The reaction BH3(g) → BH2* + H* (dissociative adsorption; BH2 goes to the Ge atom and H to the Si atom) at two bonded surface atoms (bare Si and bare Ge) on otherwise H-covered Si(110) (1.25 nm² cell) was studied in r2SCAN+rVV10, where its bond distance of the new B-Ge bond in the product state equals 2.05 angstrom and its bond distance of the new H-Si bond in the product state equals 1.49 angstrom.